1. TmNa₃Br₆ (C2, #5): HSE06 (remark: 4f levels left out) calculated electronic band gap 5.8 eV
2. Cs2KNp3S8 (R3m): r2SCAN+rVV10 electron mass m* in the basal (ab) plane 2.8 m0
3. C₁₂H₁₄Cl₂O₅S (P1̄, #2): r2SCAN+rVV10 n(S 3p) per atom summed over filled states 2.7, barycentre of the filled part of the S 3p band referenced to the valence band edge Ev -4.90 eV, n(Cl 3p) per atom summed over filled states 5.1, barycentre of the filled part of the Cl 3p band referenced to the valence band edge Ev -3.21 eV
4. ZrSiTe (zirconium silicon telluride) (P4/nmm, #129): r2SCAN+rVV10 elastic tensor component C11 191 GPa, elastic tensor component C12 37.5 GPa, elastic tensor component C13 31.1 GPa, elastic tensor component C33 36.3 GPa, elastic tensor component C44 35.0 GPa, elastic tensor component C66 86.0 GPa
5. AuNi₃P₈ (R3̄, #148): r²SCAN minimum P–P interatomic distance 2.19 angstrom, first-neighbor distance r(Ni–P) 2.27 angstrom, first-neighbor distance r(Au–P) 2.45 angstrom
6. Pd8Ga2Sn (C2/m): r²SCAN zz component of the Ga electric-field-gradient tensor in its principal axis system 4.11 ×10²¹ V/m², Ga-site field-gradient asymmetry parameter 0.57, magnitude of e²qQ/h at the Ga site 17.0 MHz, highest nuclear quadrupole resonance frequency of gallium 8.94 MHz, zz component of the Sn electric-field-gradient tensor in its principal axis system -10.4 ×10²¹ V/m², Sn-site field-gradient asymmetry parameter 0.01
7. AlCuLu (P6̄2m, #189): r²SCAN interband contribution to ε2 at 3 eV 14, interband contribution to ε2 at 5 eV 6.4
8. Y₂CeRb₃O₆ (C2/m, #12): r2SCAN+U shifted to the HSE06 gap refractive index along c* at a wavelength of 589 nm 1.82, refractive index nb at 589 nm 1.88, na(589 nm) 1.88
9. AuPtSr₂ (P2₁/m, #11): r²SCAN avg. Bader charge (Sr) 1.36 e, avg. Bader charge (Pt) -1.55 e, avg. Bader charge (Au) -1.18 e
10. Al₃Ti₁₀Sb₃ (P6̄2m, #189): r²SCAN enthalpy of formation -0.5 eV per atom
11. Rh₅Hf (Cmmm, #65): r²SCAN cell volume per atom 15 A^3/atom
12. MnCrB₃ (Cmcm, #63): r²SCAN intraband plasma frequency 2.98 eV, square root of the mean-square Fermi velocity 2.78 ×10⁵ m/s, ρ0 × λ 16.9 ×10⁻¹⁶ Ω m², plasma frequency along the direction where it is lowest 1.85 eV, ħω_p (max) 3.55 eV, resistivity scaling figure of merit ρλ for the best axis 11.9 ×10⁻¹⁶ Ω m²
13. Ga₂MgAs₂ (R3̄m, #166): r²SCAN cell volume per atom 21 A^3/atom
14. Pt₄CeB (P6/mmm, #191): r²SCAN zz component of the B electric-field-gradient tensor in its principal axis system -0.38 ×10²¹ V/m², B-site field-gradient asymmetry parameter 0.01, magnitude of e²qQ/h at the B site 0.369 MHz, highest nuclear quadrupole resonance frequency of boron 0.185 MHz
15. Ag₅NaBr₆ (C2/m, #12): r2SCAN+rVV10 effective mass of holes at 5° to the c-axis 0.83 m0, hole effective mass at 5° from the a* axis 1.0 m0, mh* (∥ b) 1.5 m0
16. SrGa₂S₄ (strontium thiogallate) (Fddd, #70): r2SCAN shifted to the HSE06 gap na(589 nm) 2.35, refractive index nb at 589 nm 2.27, RI at 589 nm (along c) 2.21
17. ZrNiAl2 (Pnma): r²SCAN interband contribution to ε2 at 3 eV 13, interband contribution to ε2 at 5 eV 11
18. Y₈As₃NSe₄ (R3̄m, #166): r²SCAN avg. Bader charge (Y) 1.77 e, avg. Bader charge (As) -1.98 e, avg. Bader charge (N) -2.08 e, avg. Bader charge (Se) -1.53 e
19. NaTlFe2Cl8 (C2/m): r2SCAN+U+rVV10 first-neighbor distance r(Fe–Cl) 2.19 angstrom, first-neighbor distance r(Na–Cl) 2.72 angstrom, first-neighbor distance r(Tl–Cl) 3.19 angstrom
20. C10H10N6O (C2/c): r2SCAN+rVV10 VB1–VB2 splitting 0.20 eV
21. In₂Ag₂Sr (I4/mmm, #139): r²SCAN zz component of the In electric-field-gradient tensor in its principal axis system 2.33 ×10²¹ V/m², In-site field-gradient asymmetry parameter 0.00, magnitude of e²qQ/h at the In site 43.5 MHz, highest nuclear quadrupole resonance frequency of indium 7.25 MHz
22. TlCdCe (P6₃/mmc, #194): r²SCAN n(Tl 6s) per atom summed over filled states 1.4, barycentre of the filled part of the Tl 6s band referenced to the Fermi energy -6.81 eV, n(Tl 6p) per atom summed over filled states 2.7, barycentre of the filled part of the Tl 6p band referenced to the Fermi energy -1.75 eV
23. HfMgY₂O₆ (R3, #146): r²SCAN average Bader volume of Y 12.8 Å^3, average Bader volume of Mg 4.8 Å^3, average Bader volume of Hf 10.0 Å^3, average Bader volume of O 14.4 Å^3
24. Au₂SrF₈ (Pnnm, #58): r²SCAN first-neighbor distance r(Au–F) 1.93 angstrom, first-neighbor distance r(Sr–F) 2.44 angstrom